DFT results

Ta₃Ru₃GeSi₂ in #189 was studied in HSE06, where its calculated band gap E_g equals 0.00 eV. BaCdS₂O₈ in #148 was studied in HSE06, where its calculated band gap E_g equals 6.56 eV. Within rMS-RPBEl, K₃AlF₆ in #87 (constrained to the Rb₃AlF₆ lattice) is found to have a calculated band gap E_g of 6.90 eV. Within v2-sregTM, Mn2IrO4 in Imma (Imma order with 62% unlike pairs) (remark: not the ground state) is found to have a calculated band gap E_g of 0.00 eV. Within evGW0@r²SCAN, Pb3SeTe2 in P-3m1 is found to have a calculated band gap E_g of 1.08 eV. Within r2SCAN, Sr₂AuZn in #11 (-0.75% (001) biaxial strain) is found to have a calculated band gap E_g of 0.00 eV. CuAgSb₂S₄ in #31 was studied in HSE06, where its calculated band gap E_g equals 1.65 eV. Hf₃NbCN₃ in #38 (-1.5% (001) biaxial strain) was studied in HSE06, where its calculated band gap E_g equals 0.00 eV. Within r2SCAN, 9R-BaGeO₃ is found to have a calculated band gap E_g of 2.61 eV. Ti₃Te in #223 was studied in r²SCAN+SOC, where its calculated band gap E_g equals 0.00 eV. Within QSGW, rock-salt YN in Fm-3m (-0.75% uniaxial strain along [001]) is found to have a calculated band gap E_g of 1.32 eV. Experimentally, unstrained YN (Fm-3m) has a band gap of 1.5 eV. NiAs-type NbS in #194 (NiAs-type before relaxation) was studied in HSE06, where its calculated band gap E_g equals 0.00 eV. Within WC, NiPt₆In in #123 (-1% (100) biaxial strain) is found to have a calculated band gap E_g of 0.00 eV. Within HSE06, BaYSe₂H in #123 is found to have a calculated band gap E_g of 2.37 eV. rhombohedral BiAlO3 in R3c (+1.2% uniaxial strain along [11-20]) was studied in HSE06, where its calculated band gap E_g equals 4.10 eV. Ta₃Cr₃Ge₂ in #155 was studied in r2SCAN, where its calculated band gap E_g equals 0.00 eV.